Formula; Space group; System; Theory; Remark; Result; lab value
In3GaSe2S2; Cm; at 6 GPa; r²SCAN+D3(BJ); -; lowest optical phonon at the zone centre (negative if imaginary) 49.44 cm⁻¹; -
Pb₄Cd₂Se₅Te; P3̄m1, trigonal; -; r2SCAN; -; lowest optical phonon at the zone centre (negative if imaginary) 26.35 cm⁻¹; -
Fe3Zn; P4/mmm; -; HSE06; -; lowest optical phonon at the zone centre (negative if imaginary) 77.42 cm⁻¹; -
Ta₃Nb₃As₃Sb₂P; C2, monoclinic; under 4 GPa; r2SCAN; -; lowest optical phonon at the zone centre (negative if imaginary) 85.35 cm⁻¹; -
CaTe; P6₃/mmc, hexagonal; at 1.5 GPa, starting from the NiAs-type structure; r2SCAN; -; "lowest optical phonon at the zone centre (negative if imaginary) 89.70 cm⁻¹; mean electronic relative permittivity 5.961; long-wavelength refractive index (mean over directions) 2.442; birefringence (extraordinary less ordinary index) 0.008"; -
Rb2In2SiGe3O12; P1; -; PBEsol; -; "lowest optical phonon at the zone centre (negative if imaginary) 56.90 cm⁻¹; mean electronic relative permittivity 3.548; long-wavelength refractive index (mean over directions) 1.884"; -
SrCuZnGa; R3m, rhombohedral; -; PBEsol; -; "lowest optical phonon at the zone centre (negative if imaginary) 76.98 cm⁻¹; resistivity from phonons at 300 K (in the basal plane) 20.04 μΩ cm; resistivity from phonons at 300 K (along c) 68.76 μΩ cm; electron-phonon coupling constant λ 0.608; electrons' mean free path at 300 K 5.774 nm"; -
Ba₆SrCa₂Zn₃; Cmm2, orthorhombic; (001) plane strained biaxially by +3%; r2SCAN; -; lowest optical phonon at the zone centre (negative if imaginary) 29.30 cm⁻¹; -
CuTaO3; C2/m; -; r²SCAN+D3(BJ)-ATM; -; "lowest optical phonon at the zone centre (negative if imaginary) 44.49 cm⁻¹; mean electronic relative permittivity 4.969; long-wavelength refractive index (mean over directions) 2.229"; -
Mg₂Hg₃Zn₃S₈; P3m1, trigonal; -; r2SCAN; -; "lowest optical phonon at the zone centre (negative if imaginary) 16.83 cm⁻¹; lattice thermal conductivity across the c axis at 300 K 2.530 W/(m K)"; -
Sn₆S₅Se; C2/m, monoclinic; -; PBEsol; -; lowest optical phonon at the zone centre (negative if imaginary) 15.10 cm⁻¹; -
hexagonal GaP; -; (101̄0)-plane biaxial strain: +1.5%, cell clamped out of plane; r2SCAN; -; "lowest optical phonon at the zone centre (negative if imaginary) 84.25 cm⁻¹; mean electronic relative permittivity 9.344; long-wavelength refractive index (mean over directions) 3.057"; "unstrained GaP (cubic, F-43m): electronic permittivity = 9.11; unstrained GaP (zincblende, F-43m): refractive index = 3.452 (about 540-590 nm where possible)"
zircon-type HfSiO₄; -; -; HSE06; -; lowest optical phonon at the zone centre (negative if imaginary) 151.0 cm⁻¹; -
SrNiZn2; R3m; on the lattice of SrNiCu2; PET-OMat-S (machine-learned potential); -; lowest optical phonon at the zone centre (negative if imaginary) 83.61 cm⁻¹; -
Cu₂FeSiS₄; I4̄2m, tetragonal; -; r2SCAN; not the ground state; lowest optical phonon at the zone centre (negative if imaginary) 90.49 cm⁻¹; -
Cd3Hg2Zn3S8; P3m1; -; HSE06; -; lowest optical phonon at the zone centre (negative if imaginary) 19.28 cm⁻¹; -
Y₂NiAuC; P4/mmm, tetragonal; -; PBEsol; -; "lowest optical phonon at the zone centre (negative if imaginary) 43.65 cm⁻¹; resistivity from phonons at 300 K (in the basal plane) 34.43 μΩ cm; resistivity from phonons at 300 K (along c) 15.78 μΩ cm; electron-phonon coupling constant λ 0.439; electrons' mean free path at 300 K 4.980 nm"; -
Ag₄ZnCuAl₂; Cmmm, orthorhombic; -; r2SCAN; -; lowest optical phonon at the zone centre (negative if imaginary) 20.47 cm⁻¹; -
ordered CdS₀.₂Te₀.₈; R3m, rhombohedral; ε_[11̄00] = +1.6%, uniaxial; HSE06; -; lowest optical phonon at the zone centre (negative if imaginary) 22.39 cm⁻¹; -
BiScO₃; R3̄, rhombohedral; -; rVV10; -; lowest optical phonon at the zone centre (negative if imaginary) 81.60 cm⁻¹; -
Nb₈Cr; I4/mmm, tetragonal; -; PBEsol; -; lowest optical phonon at the zone centre (negative if imaginary) 107.9 cm⁻¹; -
AuCuGa₂O₄; P6̄m2, hexagonal; -; HSE06; -; lowest optical phonon at the zone centre (negative if imaginary) 50.54 cm⁻¹; -
PtPdGe₄; P4/mmm, tetragonal; -; PBEsol; -; lowest optical phonon at the zone centre (negative if imaginary) 59.98 cm⁻¹; -
Hf₃RuCN₃; Pm3̄m, cubic; -; r2SCAN; -; lowest optical phonon at the zone centre (negative if imaginary) -102.9 cm⁻¹; -